- monoclinic PbLa3Se3 in C2: HSE calculated band gap 0.24 eV
- hexagonal Sr2BN2I in P-6m2: r2SCAN+rVV10 calculated band gap 2.83 eV
- tetragonal V4Se9Br4 in P4/nmm: r2SCAN+rVV10 calculated band gap 0.78 eV
- monoclinic Y2Al3Si2 in C2/m: r²SCAN calculated band gap 0.00 eV